Computed values

SnHfO3 (space group R-3), +1.5% biaxial strain in the (0001) plane / rev-vdW-DF2 / mean electron effective mass 0.99 m_e
pre-perovskite PbTiO3 (space group I4/m), -0.75% biaxial strain in the (110) plane / r2SCAN / mean electron effective mass 1.15 m_e
hexagonal C1 F1 K1 O3 Sr1 (space group P-6m2, hexagonal), +3% uniaxial strain along [0001] / LDA / mean electron effective mass 0.58 m_e
rhombohedral Bi2 Fe1 O6 Sc1 (space group R3, rhombohedral) / r2SCAN (remark: not the ground state; doubtful) / mean electron effective mass 3.68 m_e